Simulation summary

Sc4Mg3Ag3 (P2_1/m, No. 11) by DFT (r2SCAN) -> formation enthalpy -0.19 eV atom⁻¹
Mo2MnRu3Al2 (Pn-3m, No. 224) by DFT (r2SCAN) -> volume 14.1 Å³/atom
Li7Ni2N3 (P-3m1, No. 164), (10-10) surface plane by DFT (r2SCAN) -> γ_surf 0.51 J/m²
Ti2NiGe2 (Pmn2_1, No. 31) by DFT (r2SCAN) (remark: the magnetic order is undecided) -> max. atomic moment 0.28 Bohr magnetons, Js 0.01 T, abs((N_↑ − N_↓)/(N_↑ + N_↓)) at EF 9 %, lowest energy among non-FM spin configurations, referenced to FM 0.0 meV per magnetic atom
TiMoGe2 (C2/c, No. 15), ISPIN = 1 by DFT (r2SCAN) -> mass density 7.42 g/cm3, cohesive energy Ec 4.92 eV atom⁻¹, D(EF) 0.547 per eV per atom
Ti4GeSi7 (P-1) by DFT (r2SCAN) -> B0 132 GPa
Ti5O8 (P1, No. 1) by r²SCAN+U -> theoretical band gap 0.82 eV
MoNi2ZnP3 (Pm, No. 6) by r²SCAN+rVV10 -> volume 13.4 Å³/atom
Nb2V4O9 (P1, No. 1), (101) surface plane by DFT (r2SCAN) -> γ_surf 1.51 J/m²
RuTaO4 (I4_1md, No. 109) by DFT (r2SCAN) (remark: not an altermagnet) -> current spin polarization P (maximized over direction) 0.00 %, largest altermagnetic band splitting 0.00 eV, mean altermagnetic spin-splitting energy ⟨ΔE⟩ 0.000 eV
Cs5InTe3 (P1) by DFT (r2SCAN) -> B0 9 GPa
Ta3O4N (P321, No. 150) by DFT (r2SCAN) -> volume 11.8 Å³/atom
FeGaAlRhO6 (P3m1, No. 156) by r²SCAN+U -> theoretical band gap 1.11 eV
Y2Mg4C3Se (P-3m1, No. 164) by DFT (r2SCAN) -> formation enthalpy -0.48 eV atom⁻¹
BNO4 (P2_12_12_1, No. 19) by r²SCAN+rVV10 -> formation enthalpy -1.15 eV atom⁻¹
layered perovskite distrontium titanate by derived from the RPA on formation and cohesion (on r²SCAN's orbitals) -> formation energy per oxygen atom in the random phase approximation -5.81 eV